DFT results

The removal of one surface atom as SiH4(g) on initially bare Si(100), with buckled dimers (p(2×2)), after adsorbing 6.8 H per nm² (1.18 nm² cell) was studied in rev-vdW-DF2//r2SCAN+rVV10 (remark: not checked against measurements; an upper bound), where its E_rem, lowest value among the sites found, any ligands sourced from the surface equals 5.31 eV.
The removal of one surface atom as InBr3(g) on initially bare bixbyite In2O3(111) surface at an adsorbed HBr coverage of 5.1 nm⁻² (1.78 nm² supercell) was studied in RPBE//r2SCAN+rVV10 (remark: not checked against measurements; a rebuilt layer, which a real surface needn't reach; an upper bound), where its E_rem, lowest value among the sites found, any ligands sourced from the surface equals 0.65 eV.
The removal of one surface atom as H2O(g) on initially bare amorphous Al2O3, after adsorbing 14.4 HCl per nm² (1.11 nm² cell) was studied in RPBE//r2SCAN+rVV10 (remark: not checked against measurements; a rebuilt layer, which a real surface needn't reach; an upper bound; one patch of a glass that a learned potential made), where its E_rem, lowest value among the sites found, any ligands sourced from the surface equals 0.75 eV.
The removal of one surface atom as NO(g) on initially bare TiN(100), after replacing 8.4 N per nm² by 2 O each (0.71 nm² cell) was studied in rev-vdW-DF2//r2SCAN+rVV10 (remark: not checked against measurements; a rebuilt layer, which a real surface needn't reach; an upper bound), where its E_rem, lowest value among the sites found, any ligands sourced from the surface equals 9.71 eV.
The removal of one surface atom as ZnBr2(g) on InGaZnO4 (amorphous, initially bare) after HBr adsorption to a surface coverage of 1.7 per square nanometer (1.16 nm² supercell) was studied in rev-vdW-DF2//r2SCAN+rVV10 (remark: not checked against measurements; a rebuilt layer, which a real surface needn't reach; an upper bound; one patch of a glass that a learned potential made), where its E_rem, lowest value among the sites found, any ligands sourced from the surface equals 2.97 eV.
The removal of one surface atom as Ge(g) on initially clean Ge(100)-p(2×2) with buckled dimers after adsorption of 1.6 O atoms per nm² (1.28 nm² supercell) was studied in RPBE//r2SCAN+rVV10 (remark: not checked against measurements; a rebuilt layer, which a real surface needn't reach; an upper bound), where its E_rem, lowest value among the sites found, any ligands sourced from the surface equals 4.16 eV.
Within rev-vdW-DF2//r2SCAN+rVV10, the removal of one surface atom as H2O(g) on initially bare monoclinic ZrO2(-111), after adsorbing 6.8 HCl per nm² (1.33 nm² cell) (remark: not checked against measurements; a rebuilt layer, which a real surface needn't reach; an upper bound) is found to have an E_rem, lowest value among the sites found, any ligands sourced from the surface of 1.21 eV.
The removal of one surface atom as AgBr(g) on initially clean Ag(100) after adsorption of 6.0 Br atoms per nm² (1.33 nm² supercell) was studied in RPBE//r2SCAN+rVV10 (remark: not checked against measurements; an upper bound), where its E_rem, lowest value among the sites found, any ligands sourced from the surface equals 1.49 eV.
Within HSE06//r2SCAN+rVV10, the removal of one surface atom as GeI(g) on Si0.5Ge0.5(100)-(2×1), with one H on each dimer atom, after replacing 4.9 H per nm² by I (1.23 nm² supercell) (remark: not checked against measurements; an upper bound; one random arrangement of the alloy) is found to have an E_rem, lowest value among the sites found, any ligands sourced from the surface of 4.48 eV.
The removal of one surface atom as AlF3(g) on RuAl (110) surface, bare before adsorption, with 23.9 × 10¹⁴ F atoms/cm² adsorbed (1.00 nm² supercell) was studied in rev-vdW-DF2//r2SCAN+rVV10 (remark: not checked against measurements; a rebuilt layer, which a real surface needn't reach; an upper bound; r2SCAN+rVV10's magnetism here may be an artefact), where its E_rem, lowest value among the sites found, any ligands sourced from the surface equals 2.87 eV.
Within rev-vdW-DF2//r2SCAN+rVV10, the removal of one surface atom as Cu(g) on initially clean Cu(110) after adsorption of 11.2 O atoms per nm² (0.72 nm² supercell) (remark: not checked against measurements; a rebuilt layer, which a real surface needn't reach; an upper bound; r2SCAN+rVV10's magnetism here may be an artefact) is found to have an E_rem, lowest value among the sites found, any ligands sourced from the surface of 4.23 eV.
Within r2SCAN+rVV10, the removal of one surface atom as HfF4(g) on rearranged bare monoclinic HfO2(001) after replacement of 11.4 O/nm² with 2 F each (1.05 nm² supercell) (remark: not checked against measurements; a rebuilt layer, which a real surface needn't reach; an upper bound) is found to have an E_rem, lowest value among the sites found, any ligands sourced from the surface of 6.56 eV.
Within rev-vdW-DF2//r2SCAN+rVV10, the removal of one surface atom as PtH(g) on initially clean Pt(111) after adsorption of 15.0 H atoms per nm² (0.80 nm² supercell) (remark: not checked against measurements; a rebuilt layer, which a real surface needn't reach; an upper bound) is found to have an E_rem, lowest value among the sites found, any ligands sourced from the surface of 5.86 eV.
The removal of one surface atom as Ni(g) on NiAl (110) surface, bare before adsorption, with 8.7 × 10¹⁴ S atoms/cm² adsorbed (0.92 nm² supercell) was studied in r2SCAN+rVV10 (remark: not checked against measurements; a rebuilt layer, which a real surface needn't reach; an upper bound), where its E_rem, lowest value among the sites found, any ligands sourced from the surface equals 5.22 eV.
Within r2SCAN+rVV10, the removal of one surface atom as H2O(g) on initially bare MgO(100), after adsorbing 17.0 HF per nm² (1.41 nm² cell) (remark: not checked against measurements; a rebuilt layer, which a real surface needn't reach; an upper bound) is found to have an E_rem, lowest value among the sites found, any ligands sourced from the surface of 1.05 eV.
Within r2SCAN+rVV10, the removal of one surface atom as Mo(g) on pristine Mo(110) surface (0.84 nm² supercell) (remark: not checked against measurements; an upper bound) is found to have an E_rem, lowest value among the sites found, any ligands sourced from the surface of 7.62 eV.
Within r2SCAN+rVV10, the removal of one surface atom as SiH4(g) on 4H-SiC(0001), with one H on each top Si atom, after adsorbing 2.0 H per nm² (0.98 nm² cell) (remark: not checked against measurements; a rebuilt layer, which a real surface needn't reach; an upper bound; on the hexagonally stacked one of this polytype's two terraces) is found to have an E_rem, lowest value among the sites found, any ligands sourced from the surface of 5.67 eV.
Within r2SCAN+rVV10, the removal of one surface atom as H2O(g) on a-SiO2 (free OH termination) + 4.1 HF(ads)/nm² in a rearranged geometry (1.45 nm² supercell) (remark: not checked against measurements; a rebuilt layer, which a real surface needn't reach; an upper bound; one patch of a glass that a learned potential made) is found to have an E_rem, lowest value among the sites found, any ligands sourced from the surface of 0.84 eV.
The removal of one surface atom as InH(g) on InP (110) surface, bare before adsorption, with 16.3 × 10¹⁴ H atoms/cm² adsorbed (1.47 nm² supercell) was studied in rev-vdW-DF2//r2SCAN+rVV10 (remark: not checked against measurements; a rebuilt layer, which a real surface needn't reach; an upper bound), where its E_rem, lowest value among the sites found, any ligands sourced from the surface equals 2.27 eV.
Within rev-vdW-DF2//r2SCAN+rVV10, the removal of one surface atom as TiBr4(g) on clean (101) surface of anatase TiO2 with 5.2 O nm⁻² exchanged for Br at a ratio of 2 Br per O (1.16 nm² supercell) (remark: not checked against measurements; a rebuilt layer, which a real surface needn't reach; an upper bound) is found to have an E_rem, lowest value among the sites found, any ligands sourced from the surface of 3.59 eV.
Within r2SCAN+rVV10, the removal of one surface atom as NH3(g) on AlN(10-10), with one OH on each top Al and one H on each top N, after adsorbing 6.5 HF per nm² (0.93 nm² cell) (remark: not checked against measurements; a rebuilt layer, which a real surface needn't reach; an upper bound; the starting surface has a lower form) is found to have an E_rem, lowest value among the sites found, any ligands sourced from the surface of 0.49 eV.
Within rev-vdW-DF2//r2SCAN+rVV10, the removal of one surface atom as ZnBr2(g) on initially bare wurtzite ZnO(10-10), after replacing 4.5 O per nm² by 2 Br each (1.34 nm² cell) (remark: not checked against measurements; a rebuilt layer, which a real surface needn't reach; an upper bound) is found to have an E_rem, lowest value among the sites found, any ligands sourced from the surface of 1.91 eV.
The removal of one surface atom as AlCl(g) on initially clean Al(111) after adsorption of 3.6 Cl atoms per nm² (0.83 nm² supercell) was studied in r2SCAN+rVV10 (remark: not checked against measurements; a rebuilt layer, which a real surface needn't reach; an upper bound), where its E_rem, lowest value among the sites found, any ligands sourced from the surface equals 2.06 eV.
The removal of one surface atom as CF2(g) on initially bare diamond(100), with symmetric dimers (2×1), after adsorbing 23.7 F per nm² (1.01 nm² cell) was studied in HSE06//r2SCAN+rVV10 (remark: not checked against measurements; a rebuilt layer, which a real surface needn't reach; an upper bound; r2SCAN+rVV10's magnetism here may be an artefact), where its E_rem, lowest value among the sites found, any ligands sourced from the surface equals 2.51 eV.